Simulation summary

| Crystal | Symmetry | Case | Functional | Remark | Result |
|---|---|---|---|---|---|
| monoclinic F₃InMn(100) surface | C2/m, monoclinic | thickness t = 10.8 Å | PBEsol | not the ground state | E_vac − E_CBM 2.87 eV |
| rhombohedral PtS₇TeV₃ | R3m, rhombohedral | - | SevenNet-0 (machine-learned potential) | - | E_form -0.70 eV atom⁻¹ |
| cubic GaH₆K₃ | Fm3̄m, cubic | - | r²SCAN+D3(BJ) | - | volume 14.8 Å3/atom |
| hexagonal Bi₃Sr₅ | P6₃/mcm, hexagonal | Eu-for-Sr substitution (14-fold site), site fraction 1/20 | r²SCAN | - | spin polarization near the Fermi level 42.84 %; largest single-site spin moment (m_max) 7.018 μB |